DFT results

* α-cristobalite SiO2(101) with 4.9 single silanols per nm², band of the antisymmetric Si-C stretch of CH3 bonded to Si (mixed with the motion of the slab's own bonds; rock of CH3 bonded to Si; 2 modes per cell) at the reacting site before the step O-SiMe3* + MoO2Cl2 → O-MoO2Cl* + SiMe3Cl (earlier: SiMe3(NMe2) binds at O-H and loses NMe2 as HNMe2), 1.6 nm² cell: DFT-PBEsol (remark: such values missed their lab check in r2SCAN+rVV10; less sure, as it couples to atoms that were held) harmonic wavenumber (intensity-weighted mean) 671 cm-1